Formula	System	Functional	Remark	Result
reaction SiN(CH3)2* + H* → HN(CH3)2* + Si* on Si-terminated ZrSi2(021) (axes c < a < b)	-	rev-vdW-DF2	the saddle is only one stage's, and another may be higher; DFT didn't follow the whole path	nitrogen-silicon distance in the activated complex (bond being broken) 1.88 Å; N-H separation at the saddle point for the nascent bond 1.54 Å; ν_imag of the transition state (magnitude, slab frozen) 1224 cm⁻¹; net atomic Bader charges summed over the adsorbate in the transition state -0.26 e; ZPE correction to Ea,fwd -0.06 eV
SiH3N(CH3)2* → N(CH3)2* + SiH3* on silicon-terminated tetragonal MoSi2(112) with 19.4 preadsorbed Mo/nm²	1.24 nm² cell	rev-vdW-DF2	the barrier may be too high, as the path starts above the reactants' lowest state; the surface itself rearranges; the layer rearranges into a higher form than its reference, and a lower one may exist	nitrogen-silicon distance in the activated complex (bond being broken) 2.28 Å; ν_imag of the transition state (magnitude, slab frozen) 249 cm⁻¹; net atomic Bader charges summed over the adsorbate in the transition state -1.00 e; ZPE correction to Ea,fwd -0.09 eV
the reaction SiI2N(CH3)2* → N(CH3)2* + SiI2* on Sc/Si-terminated ScSi(010) (axes c < a < b)	-	rev-vdW-DF2	a reactant or product has no intact minimum; further bonds break past the saddle	nitrogen-silicon distance in the activated complex (bond being broken) 2.71 Å; ν_imag of the transition state (magnitude, slab frozen) 115 cm⁻¹; net atomic Bader charges summed over the adsorbate in the transition state -1.36 e; ZPE correction to Ea,fwd -0.06 eV